Within HSE06 on r2SCAN geometries, an O atom (bonded to 1 In, 1 Ga and 1 Zn; 2.65 Å from the defect) at interstitial H (charge -1; as a hydroxyl; nearest metals Zn at 2.4 Å, In at 2.5 Å, In at 2.5 Å, In at 2.6 Å and Ga at 2.9 Å) in low-density a-InGaZnO4 model with ρ = 5.53 g·cm⁻³ (remark: such values missed their lab check; a learned potential made the glass; it may ionize in a larger cell; metals trap two of the electrons, and in HSE06 such forms are almost never as stable as charge +1) is found to have a ¹⁷O quadrupolar coupling constant C_Q of 4.36 MHz.